Simulation summary

## monoclinic La2SiO5(010)/hexagonal WS2(0001) stack
r2SCAN+rVV10 results
work of separation: 0.35 J/m²
shortest distance across: 2.67 Å
interface dipole: -0.16 eV

## trigonal Si3N4(10-10)/tetragonal Ca4Sb2O(001) stack
r2SCAN+rVV10 results
work of separation: 1.76 J/m²
shortest distance across: 2.27 Å
interface dipole: 0.29 eV